- Fr2AsOF5 (space group #107): PET-MAD-S 1.6 (machine-learned potential) cell volume per atom 21.1 Å³/atom
- HfPd2NiGe2 (space group #115): r2SCAN cell volume per atom 16.1 Å³/atom
- Zn3SnSi2O8 (space group C2/m): r2SCAN cell volume per atom 12.6 Å³/atom
- NaRhSe2 (space group R-3m): LDA cell volume per atom 19.7 Å³/atom
- Cd2GaBiO6 (space group #146): TPSSh cell volume per atom 12.3 Å³/atom
- Cu4HfGeO8 (space group #12): PBEsol cell volume per atom 10.7 Å³/atom
- Ti2Bi (space group I4/mmm), at 6 GPa: PBEsol cell volume per atom 18.6 Å³/atom
- LaNi (space group #194): r2SCAN+rVV10 cell volume per atom 22.6 Å³/atom